{"compound": "GeSeTe", "space_group": "Pmm2", "method": "r²SCAN+D3(BJ)", "E_f [eV atom⁻¹]": -0.10}
{"compound": "Zr2S3", "space_group": "P-31c", "system": "substitutional Ta on the Zr site (site 2 of 3), 1/16 substitution", "method": "r²SCAN+SOC", "DOS near E_F (about ±0.4 eV) [states/eV per atom]": 0.432}
{"compound": "ScZr8", "space_group": "I4/mmm", "method": "MACE-MPA-0 (machine-learned potential)", "elastic constant C44 [GPa]": 46.12, "Poisson's ratio (Voigt–Reuss–Hill average)": 0.357, "polycrystalline longitudinal elastic wave velocity v_l [km s⁻¹]": 4.246, "shear sound speed (polycrystalline) [km s⁻¹]": 2.005, "elastic-constant Debye temperature T_D [K]": 235.3}
{"compound": "GeSi7C7Sn", "space_group": "Pmm2", "system": "neutral F interstitial, 32-atom cell", "method": "DFT (r2SCAN)", "maximum atomic displacement in the host lattice [Å]": 0.202}
{"compound": "cubic double perovskite Sr2AlTaO6", "system": "substitutional Sn on the Ta site, 1/4 substitution", "method": "DFT-PBEsol", "remark": "doubtful", "total magnetic moment per cell [Bohr magnetons]": 0.289, "maximum spin magnetic moment on a single atom [Bohr magnetons]": 0.025}
{"compound": "ordered Si0.5Ge0.25Sn0.25", "space_group": "P-3m1", "method": "DFT-PBEsol", "DOS near E_F (about ±0.4 eV) [states/eV per atom]": 0.075}
{"compound": "Au5Ag6Zn", "space_group": "Immm", "method": "PET-OMat-S (machine-learned potential)", "bulk modulus K [GPa]": 104}
{"compound": "LaRhGe", "space_group": "C2/m", "method": "DFT (r2SCAN)", "shortest interatomic contact [Å]": 2.449}
{"compound": "P2WO8", "space_group": "P-3m1", "method": "r²SCAN+rVV10", "cell length a [Å]": 5.133, "c-axis lattice parameter [Å]": 5.663, "theoretical density [g/cm^3]": 4.803, "nearest-neighbor distance averaged over all atoms [Å]": 1.555, "mean layer spacing [Å]": 5.663}
{"compound": "Cs2KZrOF5", "space_group": "I4mm", "system": "neutral F vacancy (6-fold site), 30-atom cell", "method": "DFT (r2SCAN)", "remark": "doubtful: two programs disagree under PBEsol", "total magnetic moment per cell [Bohr magnetons]": 1}
{"compound": "AgHgSI", "space_group": "P212121", "method": "HISS+SOC", "computed max. energy gap near E_F [eV]": 2.917, "computed gap between the highest occupied and lowest unoccupied levels [eV]": 2.917}
{"compound": "ZrPt3Se5Te3", "space_group": "P3m1", "system": "neutral Se vacancy (site 1 of 5), supercell size: 36 atoms", "method": "rVV10", "DOS near E_F (about ±0.4 eV) [states/eV per atom]": 0.408}
{"compound": "Na4MgGe2Se6", "space_group": "C2", "method": "DFT-PBEsol", "computed E_g [eV]": 1.88, "experiment": "band gap 2.53 eV"}
{"compound": "arsenopyrite-type FeAsSe (100) surface", "system": "film thickness 10.7 Å", "method": "DFT (LDA)", "computed E_g [eV]": 0.15, "experiment": "bulk FeAsSe (arsenopyrite type, P21/c): band gap 0.6 eV (ceramic, thermal gap, from resistivity at 600-900 K, resistivity vs temperature)"}
{"compound": "Cu2HgSnSe2Te2", "space_group": "C2", "method": "r²SCAN+SOC", "remark": "doubtful: it includes the strain energy of another functional's geometry", "E_f [eV atom⁻¹]": -0.26}
{"compound": "LiScF4 (001) surface", "space_group": "I4_1/a", "system": "film thickness 7.5 Å", "method": "DFT-PBEsol", "E_vac − E_CBM [eV]": 3.06}
{"compound": "Ni5GeS2", "space_group": "I4/mmm", "system": "two-dimensional structure, 2 layers thick", "method": "r²SCAN+rVV10", "nearest-neighbor distance averaged over all atoms [Å]": 2.265, "height difference Δz between the highest and lowest atoms [Å]": 14.69, "mean layer spacing [Å]": 8.559}
{"compound": "Ca2MgRh3", "space_group": "P63/mmc", "method": "DFT-PBEsol", "elastic constant C33 [GPa]": 158.9, "elastic constant C44 [GPa]": 16.39, "Poisson's ratio (Voigt–Reuss–Hill average)": 0.364, "polycrystalline longitudinal elastic wave velocity v_l [km s⁻¹]": 4.725, "shear sound speed (polycrystalline) [km s⁻¹]": 2.187, "elastic-constant Debye temperature T_D [K]": 279.1}
{"compound": "YPd2Si", "space_group": "P6_3/mmc", "system": "neutral Y self-interstitial, vs. pure elements, 32 atoms/cell", "method": "DFT-PBEsol", "remark": "doubtful", "formation energy E_f [eV]": 1.40}
{"compound": "Al2C (10-10) surface", "space_group": "P6_3/mmc", "system": "film thickness 13.5 Å", "method": "PET-OMAD-S (machine-learned potential)", "surface energy γ [J/m^2]": 1.19}
{"compound": "CrPd3Au", "space_group": "C2/c", "system": "(001) surface, 9.0 Å film", "method": "PET-OMat-S (machine-learned potential)", "remark": "not the ground state", "surface energy γ [J/m^2]": 1.25}
{"compound": "Ni7Sn", "space_group": "Fm-3m", "system": "substitutional Mn on the Ni site (next to 12 Ni), 1/28 substitution", "method": "DFT (r2SCAN)", "remark": "doubtful", "total magnetic moment per cell [Bohr magnetons]": 17.48}
{"compound": "Sc7WSi16", "space_group": "C2", "system": "middle dopant pair", "method": "DFT (r2SCAN)", "DOS near E_F (about ±0.4 eV) [states/eV per atom]": 0.304, "pair interaction energy E_int (negative values indicate attraction) [eV]": 0.180}
{"compound": "Fe2CoNi3 (100) surface", "space_group": "Cmmm", "system": "film thickness 3.5 Å", "method": "r²SCAN+rVV10", "DOS near E_F (about ±0.2 eV) [states/eV per atom]": 0.851, "spin polarisation of the electronic states near the Fermi level [%]": -64.30, "maximum spin magnetic moment on a single atom [Bohr magnetons]": 3.205}
{"compound": "InN", "system": "substitutional Li on the In site, 1/18 substitution", "method": "HISS", "total magnetic moment per cell [Bohr magnetons]": 2, "maximum spin magnetic moment on a single atom [Bohr magnetons]": 0.518}
{"compound": "Mg3VRh4 (110) surface", "space_group": "P4/mmm", "system": "film thickness 4.3 Å", "method": "PBEsol+SOC", "electron work function [eV]": 3.94}
{"compound": "orthorhombic PtSi (110) surface", "system": "film thickness 6.1 Å", "method": "DFT (r2SCAN)", "nearest-neighbor distance averaged over all atoms [Å]": 2.354, "film thickness t from the outermost nuclear positions [Å]": 5.371, "shortest interatomic contact [Å]": 2.326}
{"compound": "Na3TeH", "space_group": "Pm-3m", "system": "neutral Cu interstitial, 40-atom cell, from the pure elements", "method": "MACE-MPA-0 (machine-learned potential)", "formation energy E_f [eV]": 1.75}
{"compound": "CsRu2As2", "space_group": "I4/mmm", "method": "DFT-PBEsol", "elastic constant C33 [GPa]": 50.74, "elastic constant C44 [GPa]": 25.72, "Poisson's ratio (Voigt–Reuss–Hill average)": 0.274, "polycrystalline longitudinal elastic wave velocity v_l [km s⁻¹]": 3.258, "shear sound speed (polycrystalline) [km s⁻¹]": 1.818, "elastic-constant Debye temperature T_D [K]": 210.8}
{"compound": "MnPt8", "space_group": "I4/mmm", "system": "neutral Pt vacancy (next to 1 Mn and 11 Pt), supercell size: 27 atoms", "method": "DFT (r2SCAN)", "remark": "doubtful", "total magnetic moment per cell [Bohr magnetons]": 14.08}
{"compound": "La2PdCu3Zn4", "space_group": "P-4m2", "system": "substitutional Co on the Cu site (5-fold site), 1/12 substitution", "method": "SG4", "DOS near E_F (about ±0.4 eV) [states/eV per atom]": 0.672}
{"compound": "PbHfO3", "space_group": "P-1", "system": "substitutional F on the O site (next to 3 Hf), 1/18 substitution", "method": "r²SCAN+rVV10", "substitution energy E_sub [eV]": 1.02}